{"compound": "InGaZnO4 (amorphous, low density, 5.53 g/cm³)", "system": "Zn atom (bonded to 4 O; 3.77 Å from the defect) at interstitial H (charge -1; as H on metal; nearest metals Ga at 1.6 Å, Zn at 2.0 Å, Ga at 2.6 Å, Zn at 3.1 Å and In at 3.2 Å)", "method": "HSE06 on r2SCAN geometries", "remark": "such values missed their lab check; a learned potential made the glass; usually not the lowest form at this charge", "C_Q (e²qQ/h) of ⁶⁷Zn [MHz]": 14.3}
{"compound": "a-In–Ga–Zn–O with cation ratio In:Ga:Zn = 1:1:4", "system": "Zn atom (bonded to 4 O; 2.51 Å from the defect) at interstitial H (charge +1; as a hydroxyl; nearest metals Zn at 2.5 Å, In at 2.6 Å, Ga at 2.7 Å, In at 2.8 Å and Zn at 2.9 Å)", "method": "HSE06 on r2SCAN geometries", "remark": "such values missed their lab check; a learned potential made the glass", "C_Q (e²qQ/h) of ⁶⁷Zn [MHz]": -16.2}
{"compound": "non-crystalline Ga-Zn oxide of metal composition Ga:Zn = 1:2", "system": "Zn atom (bonded to 4 O; 3.82 Å from the defect) at interstitial H (charge +1; as a hydroxyl; nearest metals Ga at 2.4 Å, Zn at 2.4 Å, Zn at 2.4 Å, Zn at 2.7 Å and Zn at 2.9 Å)", "method": "DFT (r2SCAN)", "remark": "such values missed their lab check; a learned potential made the glass; includes a lasting rearrangement of the glass", "C_Q (e²qQ/h) of ⁶⁷Zn [MHz]": 30.0, "asymmetry parameter η of the electric field gradient tensor": 0.34}
{"compound": "a-In–Ga–Zn–O with cation ratio In:Ga:Zn = 1:3:6", "system": "Zn atom (bonded to 4 O; 2.97 Å from the defect) at interstitial H (charge -1; as a hydroxyl; nearest metals Zn at 2.4 Å, Zn at 2.5 Å, Zn at 2.6 Å, Ga at 2.6 Å and Zn at 3.0 Å)", "method": "HSE06 on r2SCAN geometries", "remark": "such values missed their lab check; a learned potential made the glass; metals trap two of the electrons, and in HSE06 such forms are almost never as stable as charge +1; includes a lasting rearrangement of the glass", "C_Q (e²qQ/h) of ⁶⁷Zn [MHz]": 22.5}
{"compound": "a-In–Ga–Zn–O with cation ratio In:Ga:Zn = 2:1:2", "system": "Zn atom (bonded to 4 O; 3.04 Å from the defect) at interstitial H (charge +1; as a hydroxyl; nearest metals In at 2.6 Å, In at 2.7 Å, Zn at 2.7 Å, Zn at 2.8 Å and Zn at 3.0 Å)", "method": "DFT (r2SCAN)", "remark": "such values missed their lab check; a learned potential made the glass", "C_Q (e²qQ/h) of ⁶⁷Zn [MHz]": -21.8, "asymmetry parameter η of the electric field gradient tensor": 0.88}
{"compound": "a-In–Ga–Zn–O with cation ratio In:Ga:Zn = 1:3:2", "system": "Zn atom (bonded to 5 O; 3.80 Å from the defect) at interstitial H (charge +1; as a hydroxyl; nearest metals Zn at 2.4 Å, Zn at 2.5 Å, In at 2.6 Å, Zn at 2.7 Å and Zn at 3.0 Å)", "method": "LAK on r2SCAN geometries", "remark": "such values missed their lab check; a learned potential made the glass", "C_Q (e²qQ/h) of ⁶⁷Zn [MHz]": 21.2}
{"compound": "a-In–Ga–Zn–O with cation ratio In:Ga:Zn = 3:1:1", "system": "Zn atom (bonded to 5 O; 3.14 Å from the defect) at an O vacancy holding two H (charge +2; as one H on metal and a hydroxyl; the missing O was bonded to 2 In and 2 Zn; nearest metals In at 2.0 Å, Zn at 2.2 Å, In at 2.4 Å, Zn at 2.7 Å and Zn at 3.1 Å)", "method": "DFT (r2SCAN)", "remark": "such values missed their lab check; a learned potential made the glass", "C_Q (e²qQ/h) of ⁶⁷Zn [MHz]": -26.4, "asymmetry parameter η of the electric field gradient tensor": 0.31}
{"compound": "a-In–Ga–Zn–O with cation ratio In:Ga:Zn = 2:1:3", "system": "Zn atom (bonded to 4 O; 3.50 Å from the defect) at interstitial H (charge -1; as H on metal; nearest metals Zn at 1.7 Å, In at 2.0 Å, Zn at 3.0 Å, In at 3.0 Å and Zn at 3.5 Å)", "method": "LAK on r2SCAN geometries", "remark": "such values missed their lab check; a learned potential made the glass; usually not the lowest form at this charge", "C_Q (e²qQ/h) of ⁶⁷Zn [MHz]": -25.6}
{"compound": "non-crystalline Ga-Zn oxide of metal composition Ga:Zn = 1:1", "system": "Zn atom (bonded to 4 O; 3.14 Å from the defect) at an O vacancy holding one H (charge -1; as H on metal; the missing O was bonded to 2 Ga and 2 Zn; nearest metals Ga at 1.5 Å, Ga at 1.6 Å, Zn at 1.9 Å, Zn at 2.4 Å and Zn at 2.9 Å)", "method": "LAK on r2SCAN geometries", "remark": "such values missed their lab check; a learned potential made the glass; metals trap two of the electrons, and in HSE06 such forms are almost never as stable as charge +1; the sign means little, as η is near 1", "C_Q (e²qQ/h) of ⁶⁷Zn [MHz]": -23.6}
{"compound": "amorphous In-Ga-Zn oxide (In:Ga:Zn = 4:2:3)", "system": "Zn atom (bonded to 4 O; 2.35 Å from the defect) at interstitial H (charge -1; as a hydroxyl; nearest metals Zn at 2.3 Å, Zn at 2.5 Å, Zn at 2.7 Å, In at 2.7 Å and In at 2.8 Å)", "method": "HSE06 on r2SCAN geometries", "remark": "such values missed their lab check; a learned potential made the glass; it may ionize in a larger cell; metals trap two of the electrons, and in HSE06 such forms are almost never as stable as charge +1", "C_Q (e²qQ/h) of ⁶⁷Zn [MHz]": 12.1}
{"compound": "amorphous In-Ga-Zn oxide (In:Ga:Zn = 5:1:3)", "system": "Zn atom (bonded to 5 O; 2.35 Å from the defect) at interstitial H (charge -1; as a hydroxyl; nearest metals Zn at 2.4 Å, In at 2.5 Å, In at 2.6 Å, In at 2.9 Å and In at 3.1 Å)", "method": "DFT (r2SCAN)", "remark": "such values missed their lab check; a learned potential made the glass; it may ionize in a larger cell; metals trap two of the electrons, and in HSE06 such forms are almost never as stable as charge +1; includes a lasting rearrangement of the glass", "C_Q (e²qQ/h) of ⁶⁷Zn [MHz]": 15.9, "asymmetry parameter η of the electric field gradient tensor": 0.50}
{"compound": "non-crystalline In-Zn oxide of metal composition In:Zn = 1:1", "system": "Zn atom (bonded to 4 O; 3.67 Å from the defect) at an O vacancy (charge +2; the missing O was bonded to 4 In; nearest metals In at 2.3 Å, In at 2.3 Å, In at 2.3 Å, In at 2.5 Å and In at 3.3 Å)", "method": "LAK on r2SCAN geometries", "remark": "such values missed their lab check; a learned potential made the glass; the structure isn't a minimum in HSE06; includes a lasting rearrangement of the glass; the sign means little, as η is near 1", "C_Q (e²qQ/h) of ⁶⁷Zn [MHz]": 12.2}
{"compound": "non-crystalline In-Zn oxide of metal composition In:Zn = 1:3", "system": "Zn atom (bonded to 4 O; 2.14 Å from the defect) at interstitial H (charge +1; as a hydroxyl; nearest metals Zn at 2.1 Å, Zn at 2.4 Å, In at 2.6 Å, In at 2.7 Å and Zn at 2.7 Å)", "method": "LAK on r2SCAN geometries", "remark": "such values missed their lab check; a learned potential made the glass; includes a lasting rearrangement of the glass", "C_Q (e²qQ/h) of ⁶⁷Zn [MHz]": -27.4}
{"compound": "a-In–Ga–Zn–O with cation ratio In:Ga:Zn = 2:1:1", "system": "Zn atom (bonded to 4 O; 3.67 Å from the defect) at interstitial H (charge +1; as a hydroxyl; nearest metals In at 2.6 Å, In at 2.8 Å, Ga at 2.8 Å, In at 2.9 Å and Ga at 3.1 Å)", "method": "LAK on r2SCAN geometries", "remark": "such values missed their lab check; a learned potential made the glass", "C_Q (e²qQ/h) of ⁶⁷Zn [MHz]": -20.7}
{"compound": "non-crystalline Ga-Zn oxide of metal composition Ga:Zn = 1:5", "system": "Zn atom (bonded to 4 O at 1.93 to 2.04 Å) (the higher in coupling of 2 such), defect-free quenched configuration #2", "method": "DFT (r2SCAN)", "remark": "such values missed their lab check; a learned potential made the glass", "C_Q (e²qQ/h) of ⁶⁷Zn [MHz]": 22.6, "asymmetry parameter η of the electric field gradient tensor": 0.55}
{"compound": "a-In–Ga–Zn–O with cation ratio In:Ga:Zn = 5:1:6", "system": "Zn atom (bonded to 4 O; 3.17 Å from the defect) at an O vacancy holding two H (charge +2; as one H on metal and a hydroxyl; the missing O was bonded to 2 In and 1 Ga; nearest metals Ga at 1.7 Å, In at 2.1 Å, Zn at 3.2 Å, In at 3.3 Å and Zn at 3.4 Å)", "method": "DFT (r2SCAN)", "remark": "such values missed their lab check; a learned potential made the glass", "C_Q (e²qQ/h) of ⁶⁷Zn [MHz]": 26.9, "asymmetry parameter η of the electric field gradient tensor": 0.64}
{"compound": "a-In–Ga–Zn–O with cation ratio In:Ga:Zn = 3:1:2", "system": "Zn atom (bonded to 4 O at 1.91 to 2.00 Å) (the higher in coupling of 2 such), defect-free quenched configuration #1", "method": "LAK on r2SCAN geometries", "remark": "such values missed their lab check; a learned potential made the glass", "C_Q (e²qQ/h) of ⁶⁷Zn [MHz]": 20.8}
{"compound": "amorphous Ga-Zn oxide (Ga:Zn = 2:1)", "system": "Zn atom (bonded to 3 O; to 4 O without the defect; 2.48 Å from the defect) at an O vacancy holding one H (charge -1; as H on metal; the missing O was bonded to 2 Ga and 2 Zn; nearest metals Ga at 1.1 Å, Ga at 1.7 Å, Zn at 2.5 Å, Ga at 3.2 Å and Zn at 3.4 Å)", "method": "HSE06 on r2SCAN geometries", "remark": "such values missed their lab check; a learned potential made the glass; metals trap two of the electrons, and in HSE06 such forms are almost never as stable as charge +1; includes a lasting rearrangement of the glass", "C_Q (e²qQ/h) of ⁶⁷Zn [MHz]": 43.2}
{"compound": "amorphous In-Ga-Zn oxide (In:Ga:Zn = 2:3:1)", "system": "Zn atom (bonded to 4 O at 1.92 to 2.06 Å), defect-free, quenched sample 1", "method": "LAK on r2SCAN geometries", "remark": "such values missed their lab check; a learned potential made the glass", "C_Q (e²qQ/h) of ⁶⁷Zn [MHz]": -18.5}
{"compound": "a-In–Ga–Zn–O with cation ratio In:Ga:Zn = 1:4:1", "system": "Zn atom (bonded to 4 O at 1.92 to 2.46 Å), defect-free quenched configuration #1", "method": "LAK on r2SCAN geometries", "remark": "such values missed their lab check; a learned potential made the glass; the sign means little, as η is near 1", "C_Q (e²qQ/h) of ⁶⁷Zn [MHz]": 35.5}